PBEsol ΔSCF on r2SCAN+rVV10 geometries predicts that a Si atom (in SiH2; bonded to 2 H, and to 2 Si and Ni of the surface) of reacted SiH3 (split into SiH2 (on Ni and Si) and H (on Si)) on bare Pnma-NiSi(010) (shortest cell edge along b) (coverage 0.89 × 10¹⁴ cm⁻²) (remark: its lab check passed, but had no case like this; the thin slab distorts; the surface is metastable, as it has a lower form; other products may be lower) has a core-level Si 2p3/2 binding energy (from the Fermi level, calibrated to one measured line) of 99.56 eV and a core-level Si 2p3/2 binding-energy shift (relative to the substrate's own line) of -0.20 eV.
HSE06 ΔSCF on r2SCAN+rVV10 geometries predicts that a surface Si atom (bonded to 3 Si, and to Br of the adsorbate; 0.3 Å below the adsorbate-free surface's top heavy atom; one of 2 alike) beside reacted Br2 (split into 2 × Br (on Si)) on bare Si(100), with buckled dimers (p(2×2)) (coverage 0.85 per nm²) (remark: its lab check passed, but had no case like this; other products may be lower) has a core-level Si 2p3/2 binding energy (from the vacuum level of the adsorbate-free surface, calibrated to one measured line) of 105.02 eV and a core-level Si 2p3/2 binding-energy shift (relative to the substrate's own line) of 0.72 eV.
HSE06 ΔSCF on r2SCAN+rVV10 geometries predicts that a Si atom (in a molecule with no bond to the surface; bonded to 3 H and N) of intact adsorbed SiH3(NiPr2) on am-SiO2 with a surface OH concentration of 4.1 per nm² (coverage 0.69 × 10¹⁴ cm⁻²) (remark: its lab check passed, but had no case like this; one small patch, and a learned potential made the glass; the surface is metastable, as it has a lower form; at best metastable, as a reacted form is lower) has a core-level Si 2p3/2 binding energy (from the vacuum level of the adsorbate-free surface, calibrated to one measured line) of 106.84 eV and a core-level Si 2p3/2 binding-energy shift (relative to the substrate's own line) of -2.07 eV.
r2SCAN ΔSCF on r2SCAN+rVV10 geometries gives a Si atom (bonded to 3 Ru of the surface) of reacted SiH2I2 (split into Si (on Ru), 2 × H (on Ru) and 2 × I (on Ru)) on uncovered (0001) face of ruthenium (coverage 0.99 × 10¹⁴ cm⁻²) (remark: its lab check passed, but had no case like this; other products may be lower) a core-level Si 2p3/2 binding energy (from the Fermi level, calibrated to one measured line) of 98.42 eV.
PBEsol ΔSCF on r2SCAN+rVV10 geometries gives a Si atom (in Cl3Si; bonded to 3 Cl, and to O of the surface) of reacted SiCl4 (split into Cl3Si (on O) and Cl (on Mo)) on Mo(110), with half a layer of O in threefold hollows (2×1) (coverage 0.89 per nm²) (remark: its lab check passed, but had no case like this; other products may be lower) a core-level Si 2p3/2 binding energy (from the Fermi level, calibrated to one measured line) of 103.15 eV.
HSE06 ΔSCF on r2SCAN+rVV10 geometries gives a Si atom (in H2ISi; bonded to 2 H and I, and to Ge of the surface) of reacted SiH2I2 (split into H2ISi (on Ge and Si) and I (on Si)) on bare Si0.5Ge0.5(100) slab with surface dimers buckled in a p(2 × 2) pattern (coverage 0.82 × 10¹⁴ cm⁻²) (remark: its lab check passed, but had no case like this; one random arrangement of the alloy; other products may be lower; less sure, as electrons probably drifted into a level that the hole pulls down) a core-level Si 2p3/2 binding energy (from the vacuum level of the adsorbate-free surface, calibrated to one measured line) of 105.94 eV and a core-level Si 2p3/2 binding-energy shift (relative to the substrate's own line) of 1.71 eV.
r2SCAN ΔSCF on r2SCAN+rVV10 geometries gives a surface Si atom (bonded to 3 Co and 3 Si, and to C of the adsorbate; level with the adsorbate-free surface's top heavy atom) beside reacted AlMe2(OiPr) (split into C4H10AlO (on Co and Si) and CH3 (on Si)) on clean CoSi2(111) with the surface stacking sequence Si/Co/Si (coverage 0.91 × 10¹⁴ cm⁻²) (remark: its lab check passed, but had no case like this; other products may be lower) a core-level Si 2p3/2 binding energy (from the Fermi level, calibrated to one measured line) of 99.00 eV, a core-level Si 2p3/2 binding-energy shift (relative to the substrate's own line) of -0.39 eV, an initial-state part of the Si 2p3/2 shift (relative to the substrate's own line) of -0.40 eV and a final-state (screening) part of the Si 2p3/2 shift (relative to the substrate's own line) of 0.01 eV.
r2SCAN ΔSCF on r2SCAN+rVV10 geometries predicts that a surface Si atom (bonded to 4 N; 3.6 Å below the adsorbate-free surface's top heavy atom) beside intact adsorbed Hf(NMe2)4 on Si3N4 (amorphous, 4.3 NH2 + 4.3 NH per nm²) (coverage 0.86 × 10¹⁴ cm⁻²) (remark: its lab check passed, but had no case like this; one small patch, and a learned potential made the glass; the surface is metastable, as it has a lower form; a bond of the surface opens) has a core-level Si 2p3/2 binding energy (from the vacuum level of the adsorbate-free surface, calibrated to one measured line) of 105.34 eV, a core-level Si 2p3/2 binding-energy shift (relative to the substrate's own line) of 0.11 eV, an initial-state part of the Si 2p3/2 shift (relative to the substrate's own line) of 0.17 eV and a final-state (screening) part of the Si 2p3/2 shift (relative to the substrate's own line) of -0.06 eV.
HSE06 ΔSCF on r2SCAN+rVV10 geometries gives a Si atom (in C3H9Si; bonded to 3 C, and to O of the surface) of the adsorbed product of the step O-H* + SiMe3Cl → O-SiMe3* + HCl on hydroxyl-covered monoclinic HfO2(-111) with OH densities of 2.3 nm⁻² (terminal) and 2.3 nm⁻² (bridging) (coverage 0.76 × 10¹⁴ cm⁻²) (remark: its lab check passed, but had no case like this; the product may have lower forms) a core-level Si 2p3/2 binding energy (from the vacuum level of the adsorbate-free surface, calibrated to one measured line) of 105.41 eV.
PBEsol ΔSCF on r2SCAN+rVV10 geometries gives a Si atom (bonded to C and 3 Cl, and to O of the surface) of intact adsorbed SiMeCl3 on am-Al2O3 with a surface OH concentration of 7.2 per nm² (coverage 0.90 × 10¹⁴ cm⁻²) (remark: its lab check passed, but had no case like this; one small patch, and a learned potential made the glass; the surface is metastable, as it has a lower form; at best metastable, as a reacted form is lower; a bond of the surface opens) a core-level Si 2p3/2 binding energy (from the vacuum level of the adsorbate-free surface, calibrated to one measured line) of 107.59 eV.
PBEsol ΔSCF on r2SCAN+rVV10 geometries predicts that a Si atom (bonded to N and 3 C; one of 2 alike) of intact adsorbed SiMe3(NHSiMe3) on pristine RuAl (110) facet (coverage 1.00 × 10¹⁴ cm⁻²) (remark: its lab check passed, but had no case like this; at best metastable, as a reacted form is lower; the hole is probably overscreened in this small cell) has a core-level Si 2p3/2 binding energy (from the Fermi level, calibrated to one measured line) of 100.67 eV.
PBEsol ΔSCF on r2SCAN+rVV10 geometries gives a surface Si atom (bonded to Si and 4 Ti, and to W of the adsorbate; 0.1 Å below the adsorbate-free surface's top heavy atom; one of 2 alike) beside reacted WF6 (split into F4W (on Si and Ti), F (on Si and Ti) and F (on Ti)) on clean (001) face of TiSi2 in the C54 structure (coverage 0.64 × 10¹⁴ cm⁻²) (remark: its lab check passed, but had no case like this; the thin slab distorts; the surface is metastable, as it has a lower form; other products may be lower) a core-level Si 2p3/2 binding energy (from the Fermi level, calibrated to one measured line) of 99.17 eV and a core-level Si 2p3/2 binding-energy shift (relative to the substrate's own line) of 0.01 eV.
r2SCAN ΔSCF on r2SCAN+rVV10 geometries predicts that a Si atom (in SiH; bonded to H, and to 3 Rh of the surface) of reacted SiH2I2 (split into SiH (on Rh), H (on Rh) and 2 × I (on Rh)) on uncovered (111) face of rhodium (coverage 1.01 × 10¹⁴ cm⁻²) (remark: its lab check passed, but had no case like this; other products may be lower) has a core-level Si 2p3/2 binding energy (from the Fermi level, calibrated to one measured line) of 99.04 eV.